DFT results

We ran DFT (r2SCAN) on a Sr-on-In substitution in rhombohedral GaInZnO4 (space group R3m, rhombohedral) (ordered host, defect in charge state -1) and found that its distance between Sr and its 6 nearest O neighbours is 2.43 angstrom and its Sr–O stretching force constant for the 6 nearest O neighbors is 3.5 eV/Å².